First-principles data

| Crystal | System | Theory | Remark | ⁷¹Ga QCC (C_Q) [MHz] | Asymmetry parameter of the nuclear quadrupole interaction |
|---|---|---|---|---|---|
| amorphous InGaZnO4 of low density (5.53 g/cm³) | Ga atom (bonded to 4 O; 2.31 Å from the defect) at interstitial H (charge -1; as a hydroxyl; nearest metals Ga at 2.3 Å, Zn at 2.6 Å, In at 2.8 Å, In at 2.8 Å and Zn at 2.9 Å) | DFT-r2SCAN | such values missed their lab check; a learned potential made the glass; it may ionize in a larger cell; metals trap two of the electrons, and in HSE06 such forms are almost never as stable as charge +1; includes a lasting rearrangement of the glass | -19.8 | 0.84 |